Computed values

rock-salt SnTe (space group Fm-3m)
functional: r2SCAN+rVV10
formation energy: -0.28 eV atom⁻¹
measured: formation enthalpy = -59.4 kJ/mol, or -0.308 eV/atom

CrNiSi2 (space group P21, No. 4)
functional: DFT-r2SCAN
magnetization M: 0.45 μB/atom